nitrogen interstitial at the coincident-site interface joining NiAl(110) to the O-terminated α-quartz-type SiO<sub>2</sub>(0001) face, one solute per 1.74 nm² of interface, lattice-matched at 15:8 surface cells with a 30° twist, mismatch strain of 2.9% and 0.8% taken up by SiO<sub>2</sub> / r2SCAN (remark: not checked against measurements; an idealized interface, with no sites tried inside the SiO2; the partner has distorted; the fracture surfaces are metastable; the conductor would break within itself first; the bare oxygen-rich face may have a lower form) / free-surface segregation energy from an interstitial site in bulk NiAl (negative if bound) (solute on the NiAl fracture surface) -2.99 eV
amorphous Al2O3 with 7.2 OH per nm², reaction [C11H19O2]* + MoO2Cl2 → Cl* + [C11H19O2]MoO2Cl* at a full inhibitor layer of 2,2,6,6-tetramethyl-3,5-heptanedione (enol) (bound by Hthd + OH* → C11H19O2* + H2O; 1.8 per nm²), less one molecule per cell,, 1.11 nm² cell, gas at 10 Pa / transition-state theory on optB88-vdW//r2SCAN+rVV10 (remark: not checked against measurements; in the adsorbed product the ligand only bridges to the surface; one patch of a glass that a learned potential made; the product can fall back, so it assumes a further step that takes 1 s; the slab has a lower form; with estimated vibrations) / log10 of the net rate per site in s⁻¹, ignoring competing reactions (250 °C) -6.2 / log10 of the net rate per site in s⁻¹, ignoring competing reactions (400 °C) -5.6 / log10 of the net rate per site in s⁻¹, ignoring competing reactions (550 °C) -7.0
interstitial O in amorphous InGaZnO4, at a site where it rests at charge 0 as a peroxide ion, with O bonded to Ga at 2.00 Å, Zn at 2.28 Å, and O bonded to Ga at 1.93 Å, Zn at 2.14 Å, In at 2.43 Å / DD-PBE0 (remark: a learned potential made the glass; not checked against measurements, and a related check on crystals missed; a single hole may be bound too weakly; one site in one model; includes a lasting rearrangement of the glass; a lower form of another sort isn't counted) / transition level below conduction band (-1/-2) 1.92 eV / transition level above valence band (-1/-2) 1.38 eV
O-site Cl dopant in a-Ga<sub>2</sub>O<sub>3</sub>, on a threefold-coordinated O site with Ga neighbors at 1.86, 1.86 and 1.89 Å in the pristine host / DD-PBE0 (remark: a learned potential made the glass; not checked against measurements; one site in one model; may include the glass's own relaxation; includes a lasting rearrangement of the glass) / transition level below conduction band (+1/-1) 0.50 eV
asymmetric 21.8° grain boundary (1 -5 3)/(1 -17 5) (Σ21) in fcc Ir / r2SCAN (remark: not checked against measurements) / grain boundary energy 1.73 J/m²
Mo(NH<sub>3</sub>)F<sub>6</sub>* dissociation to MoF<sub>6</sub>* + NH<sub>3</sub>* on β-Mo<sub>2</sub>N(001) (Mo/N termination) / RPBE//rev-vdW-DF2 (remark: this method puts whole depositions too far uphill; the program warned about an electronic state) / reaction energy (each species adsorbed separately) 0.17 eV
a free-standing (011) film of 6 cation layers cut from polar orthorhombic (Pca21) HfO2, polar axis c, with 1 × (F⁻ added on the positive face and O replaced by F on the negative face) per 37 Å² cell / HSE06 on r2SCAN+rVV10 geometries (remark: not checked against measurements; the k-mesh can miss a band edge) / electron affinity (from the bulk band edge, polarization's positive face) 3.34 eV / electron affinity (from the bulk band edge, polarization's negative face) 1.25 eV
near-interfacial V_O defect with one N atom added, a-Al<sub>2</sub>O<sub>3</sub> on a-InGa<sub>3</sub>Zn<sub>2</sub>O<sub>8</sub>, a-Al<sub>2</sub>O<sub>3</sub> side of interface 1, d = 0.7 Å / TASK (remark: one site in one model; one charge is only metastable; the glass itself may hold the carrier; includes a wider rearrangement of the stack; the same calculation in HSE06 missed its lab check) / transition level above valence band of amorphous InGa3Zn2O8 (+2/+1) -0.01 eV
Sc(CH<sub>3</sub>)Br<sub>2</sub>* dissociation into ScBr<sub>2</sub>* and CH<sub>3</sub>* on the Al/Sc-terminated Al<sub>3</sub>Sc(111) surface / rev-vdW-DF2 / Sc-C distance in the transition state (breaking bond) 3.07 Å / magnitude of the transition state's imaginary frequency (rigid slab) 173 cm-1 / net Bader charge on the adsorbate in the transition state -0.70 e / zero-point correction to the forward barrier -0.02 eV
N_i in an a-Al<sub>2</sub>O<sub>3</sub> stack with TiN(001) electrodes on both sides, N = 8.6×10¹³ cm⁻², 1.7 Å from the electrode's outermost plane at interface 1 / PBEsol (remark: one site in one model; includes a wider rearrangement of the stack; another form of the defect shifts it differently; only its sign was checked against measurements) / shift of the electron barrier (positive if the effective work function rises) 0.46 eV
Ba<sub>2</sub>ZrO<sub>4</sub> (Ruddlesden-Popper), coherent (001) film at +2% biaxial strain, one P42/ncm domain, ideal R-P cell axes chosen so that a ≤ b, 0 K, strain held constant / PBEsol (remark: not checked against measurements) / mean static permittivity 44.8 / static permittivity normal to the film 18.8 / static permittivity along a 57.8 / static permittivity along b 57.8 / static permittivity along c 18.8
α-cristobalite SiO<sub>2</sub>(101) slab terminated by 4.9 single Si–OH groups per nm² of surface, etch step (*O)3SiCl + HF(g) + H2O(g) → (*O)2SiClF + *OH + H2O(g) (HF breaking the Si-O back bond, with H2O as the proton's relay), simulation box with 1.63 nm² in-plane area / HSE06-D3(BJ)//r2SCAN+rVV10 with a ωB97M-V cluster correction (remark: r2SCAN+rVV10 missed its lab check on barriers; a better way to the gas may need less; a higher saddle may lie on the way; a lower path may exist) / overall barrier (largest rise from any state to a later one, desorption included) 1.60 eV
3C-SiC in F-43m, V on C's site, charge +3, V relaxed off the site, like an interstitial beside a vacancy, no free-carrier scattering, 1e20 defects/cm³ / r2SCAN + T-matrix and Boltzmann transport (remark: this method missed its lab check on dopants that give free carriers; the defect's scattering is probably a little low; may not be converged in the phonon mesh) / lattice thermal conductivity at 300 K (with only the defect's force-constant change) 192 W/(m K)
alpha-GeSe in Pnma, Ta on Ge's site, in the growth that favours it most, with chemical potentials relative to the elements of -1.91 eV for Ta and 0 eV for Ge / r2SCAN+rVV10 with HSE06 band edges (remark: not checked against measurements) / formation energy with Fermi level at valence band top (charge +3) 1.70 eV / formation energy with Fermi level at valence band top (charge +2) 2.09 eV / formation energy with Fermi level at valence band top (charge +1) 2.45 eV / formation energy with Fermi level at valence band top (charge 0) 3.01 eV / formation energy with Fermi level at valence band top (charge -1) 3.97 eV / formation energy with Fermi level at valence band top (charge -2) 5.21 eV
the reaction (Cp)* → cyclo[CCHCHCHCH]* + H* on Si-terminated TiSi(210) (axes b < c < a) / harmonic transition-state theory on r2SCAN+rVV10//rev-vdW-DF2 (remark: the same calculation in rev-vdW-DF2 missed its lab check on barriers) / log10 of the forward rate constant in s⁻¹ (200 °C) -1.5 / log10 of the forward rate constant in s⁻¹ (300 °C) 1.0 / log10 of the forward rate constant in s⁻¹ (400 °C) 2.7 / log10 of the backward rate constant in s⁻¹ (300 °C, per site at unit coverages) 0.0
gas-phase dissociative ionization e⁻ + BMe(OMe) → BMe + OCH3⁺ (rearranged) + 2 e⁻ / CCSD(T)//ωB97X-D3(BJ) (remark: not checked against measurements) / thermochemical threshold energy at 0 K 11.74 eV
an O vacancy near the interface of HfO2/SiO2 on Si(001), 4.5 Å into the amorphous HfO2 from interface 2, the first interface of SiO2 with HfO2, total charge +1, reaction: H in the O vacancy → the vacancy + H on a nearby anion / HISS (remark: one path at one site in one model; not checked against measurements) / forward barrier 2.18 eV / reverse barrier 0.70 eV / reaction energy (final less initial state) 1.48 eV
SiCl(CH<sub>3</sub>)<sub>3</sub>* → Si(CH<sub>3</sub>)<sub>3</sub>* + Cl* on Ru(0001) / r2SCAN+rVV10//rev-vdW-DF2 (remark: the same calculation in rev-vdW-DF2 missed its lab check) / activation barrier from the adsorbed reactant 0.57 eV / energy of the transition state relative to the gas-phase reactant -0.31 eV
cation-deficient wurtzite AlN with 2.08% of cation sites vacant to compensate Zr on 6.25% of cation sites, (0001) growth plane, -2% biaxial strain, disorder represented by a single quasi-random Al<sub>44</sub>Zr<sub>3</sub>N<sub>48</sub> supercell / r2SCAN (remark: not checked against measurements) / lattice constant a 3.089 Å / lattice constant c 5.033 Å
wet-etch step in which H<sub>3</sub>PO<sub>4</sub> in water breaks the Ge-O bond of the GeO<sub>2</sub> cluster model GeCl<sub>3</sub>-OGeH<sub>3</sub>, 3 additional explicit H₂O, etchant at 1 mol L⁻¹, associative reaction path / PBE0-D3(BJ)/SMD//B3LYP-D4 (remark: this method missed its lab check) / Gibbs energy of the reactant complex relative to the separated reactants (25 °C) 30.0 kJ/mol / Gibbs energy of the first transition state relative to the separated reactants (Ge-O forms, 25 °C) 41.8 kJ/mol / Gibbs energy of the first intermediate relative to the separated reactants (adduct, 25 °C) 25.0 kJ/mol / Gibbs energy of the second transition state relative to the separated reactants (2 H transfers, 25 °C) 41.3 kJ/mol / Gibbs energy of the second intermediate relative to the separated reactants (adduct, 25 °C) 43.9 kJ/mol / Gibbs energy of the third transition state relative to the separated reactants (Ge-O breaks, 25 °C) 57.4 kJ/mol
MoP in P-6m2, free-standing 4.93 nm thick (0001) film, 31 atomic layers, both faces Mo-terminated, 300 K, current along [1-100] / PBEsol on rescaled r2SCAN geometries (remark: not checked against measurements) / ballistic conductance per width 38.7 G₀/nm / ballistic conductance per cross-sectional area 0.612 ×10¹⁵ S/m² / ratio to the bulk's ballistic conductance per area 0.987 / ratio to the bulk's conductivity (at the same constant relaxation time) 0.778
the gas-phase dissociation NbF2Cl3 → NbFCl3 + F / PBE0-D3(BJ)//ωB97X-D3(BJ) (remark: not checked against measurements) / bond dissociation energy at 0 K 4.62 eV
gaseous IrOBr3⁻, doublet, anion of: tribromooxoiridium / B2GP-PLYP-D3(BJ)//ωB97X-D3(BJ) (remark: spin-contaminated) / electronic energy of the quartet relative to the doublet 0.41 eV
clean W(110) surface, reaction Mo(C6H6)2 → C12H11Mo* + H* (by C-H scission) at a full inhibitor layer of aniline (bound by aniline → C6H6N* + ½ H2; 2.0 per nm²), less one molecule per cell,, A = 1.48 nm², P = 10 Pa / transition-state theory on optB88-vdW//r2SCAN+rVV10 (remark: not checked against measurements; a structure isn't fully relaxed; an unconfirmed saddle; with estimated vibrations) / log10 of the reaction probability per collision (250 °C) 0.0
free-standing (011) slab of nonpolar orthorhombic (Pbcn) Hf<sub>0.5</sub>Zr<sub>0.5</sub>O<sub>2</sub> with 12 cation layers, hkl relative to a 4.9 Å × 5.7 Å × 5.2 Å cell, alternating Hf and Zr cation planes, unpassivated / LDA on r2SCAN+rVV10 geometries (remark: not checked against measurements) / surface energy (mean of both faces) 1.76 J/m² / energy relative to the bulk monoclinic (P21/c) phase 544.7 meV per cation / energy of the crystal that it was cut from relative to the bulk monoclinic (P21/c) phase 194.4 meV per cation / magnitude of the difference between its faces' vacuum levels 0.37 eV
Br⁺ + Ca + 2e⁻ channel in the electron ionization of gas-phase CaBr / CCSD(T)//ωB97X-D3(BJ) (remark: not checked against measurements) / thermochemical threshold energy at 0 K 15.14 eV
bare Si(100), with buckled dimers (p(2×2)), surface Si atom (bonded to H and 3 Si; 0.3 Å below the adsorbate-free surface's top heavy atom) beside reacted HCl (split into Cl (on Si) and H (on Si)), coverage 0.85 per nm² / HSE06 ΔSCF on r2SCAN+rVV10 geometries (remark: other products may be lower) / core-level Si 2p3/2 binding energy (from the vacuum level of the adsorbate-free surface, calibrated to one measured line) 104.64 eV / core-level Si 2p3/2 binding-energy shift (relative to the substrate's own line) 0.35 eV
Al,Ge-codoped polar orthorhombic (Pca2_1) ZrO<sub>2</sub> with Al on 6.25% and Ge on 3.12% of the cation sites and compensating vacancies on 1.56% of the O sites, fully relaxed Zr<sub>29</sub>Al<sub>2</sub>GeO<sub>63</sub> supercell, one special quasi-random structure / HSE06 (remark: not checked against measurements; the polar phase is strongly distorted) / mean optical permittivity 4.55
second transition state in the aqueous oxidation of the Si-Si bond of Si(OH)3-SiH3 (a cluster model of silicon) by HO2⁻, 1 further explicit water, etchant at 1 mol/L, multistep oxidation; at this point: Si-O forms, Si-Si breaks, O-O breaks and H transfer / B3LYP-D4/C-PCM / Si-Si distance (bond to the leaving group) 2.481 Å / magnitude of the imaginary frequency 472 cm-1
gaseous HfF2(OH)2, name: difluorodihydroxohafnium / ωB97M-V//ωB97X-D3(BJ) (remark: not checked against measurements; the ion is at best metastable) / anion vertical detachment energy 1.55 eV
hydroxylated hexagonal La2O3(0001), with 10.0 OH per nm², reaction O-H* + MoO2Cl2 → O-MoO2Cl* + HCl (first ligand exchange), 1.20 nm² cell / HSE06-D3(BJ)//r2SCAN+rVV10 (remark: not checked against measurements; a more strongly bound state lies off this path; other bonds change too) / adsorption energy before reaction (negative if bound) -3.17 eV
clean Cu(111) surface, reaction imidazole → C3H3N2* + H* (by C-H scission), 0.88 nm² of surface per supercell / r2SCAN+rVV10 (remark: not checked against measurements) / reaction energy (from the separated reactants to the adsorbed products) -1.01 eV